Calculated properties

| formula | space group | system | method | result |
|---|---|---|---|---|
| Al4FeMn3 | P4/mmm, tetragonal | - | PBEsol+DMFT | largest lasting moment of a d shell in the paramagnet 2.109 μB; largest instantaneous moment of a d shell 2.656 μB |
| AlNiLa | C2/m, monoclinic | - | PBEsol+DMFT | largest lasting moment of a d shell in the paramagnet 0.029 μB; largest instantaneous moment of a d shell 0.990 μB; mass enhancement of the quasiparticles 1.091 |
| Pd2FeMn3 | P4/mmm, tetragonal | - | PBEsol+DMFT | largest lasting moment of a d shell in the paramagnet 3.887 μB; largest instantaneous moment of a d shell 3.980 μB |
| ZnMn3Ca4 | Pmm2, orthorhombic | - | PBEsol+DMFT | largest lasting moment of a d shell in the paramagnet 3.824 μB; largest instantaneous moment of a d shell 3.870 μB |
| PdPt4Ni3 | I4/mmm | - | PBEsol+DMFT | largest lasting moment of a d shell in the paramagnet 0.444 μB; largest instantaneous moment of a d shell 1.078 μB; mass enhancement of the quasiparticles 1.607 |
| Al4CoFe3 | P4/mmm, tetragonal | under 4 GPa | PBEsol+DMFT | largest lasting moment of a d shell in the paramagnet 0.558 μB; largest instantaneous moment of a d shell 1.700 μB; mass enhancement of the quasiparticles 1.647 |
| CrSCl | Pmmn | -1% biaxial strain in the (001) plane | PBEsol+DMFT | largest lasting moment of a d shell in the paramagnet 3.107 μB; largest instantaneous moment of a d shell 3.308 μB |
| CoNiPt2 | P-1 | - | PBEsol+DMFT | largest lasting moment of a d shell in the paramagnet 1.408 μB; largest instantaneous moment of a d shell 1.841 μB; mass enhancement of the quasiparticles 2.553 |
| Fe5Si | P-3m1, trigonal | (0001) biaxial strain, ε = -0.5% | PBEsol+DMFT | largest lasting moment of a d shell in the paramagnet 2.199 μB; largest instantaneous moment of a d shell 2.524 μB |
| CaMnSb2 | P4/nmm | -1.5% biaxial strain in the (001) plane | PBEsol+DMFT | largest lasting moment of a d shell in the paramagnet 4.652 μB; largest instantaneous moment of a d shell 4.692 μB |
| Fe5GaGe2 | I4/mmm | - | PBEsol+DMFT | largest lasting moment of a d shell in the paramagnet 2.277 μB; largest instantaneous moment of a d shell 2.558 μB |
| FeSe4 | C2/m | - | PBEsol+DMFT | largest lasting moment of a d shell in the paramagnet 0.265 μB; largest instantaneous moment of a d shell 1.552 μB; mass enhancement of the quasiparticles 1.303 |
| Sc2PdAuGa4 | Amm2 | - | PBEsol+DMFT | largest lasting moment of a d shell in the paramagnet 0.000 μB; largest instantaneous moment of a d shell 0.768 μB; mass enhancement of the quasiparticles 1.002 |
| Zn4Cu3Mn | P4/mmm, tetragonal | - | PBEsol+DMFT | largest lasting moment of a d shell in the paramagnet 2.623 μB; largest instantaneous moment of a d shell 2.979 μB |
| RuFeO4 | I41md, tetragonal | fixed FeSbO4 cell | PBEsol+DMFT | largest lasting moment of a d shell in the paramagnet 4.307 μB; largest instantaneous moment of a d shell 4.393 μB |
| Cu4Ti3SiGe | P-6, hexagonal | fixed Hf3Cu4SiGe cell | PBEsol+DMFT | largest lasting moment of a d shell in the paramagnet 0.203 μB; largest instantaneous moment of a d shell 1.671 μB; mass enhancement of the quasiparticles 1.207 |